According to LDA on rescaled PBEsol geometries, a large island of monatomic height on the (111) surface of Ir [Fm-3m, no. 225] (unreconstructed, Wulff shape at 0 K from the A step (close-packed, with a square microfacet), the B step (close-packed, with a triangular microfacet) and the open step along [11-2]) (remark: the same calculation in r2SCAN+rVV10 missed its lab check) has a greatest island width divided by narrowest island width of 1.15, a proportion of the island's total edge length formed by A-type steps of 42 %, a relative contribution of B-type edges to the island circumference of 58 % and a proportion of the island's total edge length formed by [11-2]-oriented open steps of 0.0 %.
At the PBE0-D3(BJ)//ωB97X-D3(BJ) level, the gas-phase dissociation HfCl3(NHMe) → HfCl3 + NHMe (remark: not checked against measurements) shows an energy required to break the bond at T = 0 K of 4.30 eV.
According to PBEsol, copper at the coincidence-lattice interface of ruthenium (0001) with the nitrogen-terminated (111) face of TiN (one solute atom per 1.01 nm², matched at 16:13 surface cells, rotated by 13.9°, TiN strained by 0.3% and 0.3%) (remark: not checked against measurements; an idealized interface, with no sites tried inside the TiN) has a segregation energy at the most stable site, relative to a substitutional site in bulk Ru (negative = favorable segregation) of -0.70 eV.
According to rev-vdW-DF2, Cl-precovered Rh(111) (6.0 Cl per nm²) with adsorbed N2H4 (1.01 nm² cell) has a nearest surface Rh distance from adsorbate N of 2.12 Å, a largest N-H bond length inside the adsorbate of 1.04 Å and an adsorbate N–N bond length of 1.46 Å.
According to PBEsol on HSE06 geometries, Ti on the Si site complexed with a missing N atom in beta-Si3N4 (charge 0, spin 1/2, on the N site with 3 Si at a mean 1.73 Å, about Cs symmetry, nucleus: Si with 3 N at 1.75 Å, 2.77 Å from the atom with the most spin) (remark: the isotropic part lacks core polarization) has a Fermi-contact hyperfine coupling a for silicon-29 of -187 MHz and a ²⁹Si anisotropic hyperfine parameter b (with A∥ = a + 2b) of -11.9 MHz.
According to ωB97M-V without VV10//ωB97X-D3(BJ), gaseous MoCp(OH) (name: (cyclopentadienyl)(hydroxo)molybdenum) has a permanent electric dipole moment of 0.10 D.
At the r²SCAN + T-matrix and Boltzmann transport level, Se on the O site in ZnO (neutral, 1e20 defects/cm³) (remark: this method missed its lab check; the longest shear waves are probably too slow) shows a mean phonon relaxation rate due to defect scattering at 0.5 THz of 0.031 ns⁻¹ and a mean phonon relaxation rate due to defect scattering at 1 THz of 0.71 ns⁻¹.
At the r²SCAN+rVV10 level, a free-standing (111) film of 5 cation layers cut from monoclinic (P21/c) HfO2 (at -3% biaxial strain, bare) (remark: not checked against measurements) shows a ⟨dM–O⟩ for surface μ_2-O of 1.99 Å, an average Bader charge of 2-fold coordinated surface O of -1.27 e, a ⟨dM–O⟩ for surface μ_3-O of 2.12 Å, an average Bader charge of 3-fold coordinated surface O of -1.33 e, a ⟨dM–O⟩ for surface μ_4-O of 2.18 Å and an average Bader charge of 4-fold coordinated surface O of -1.34 e.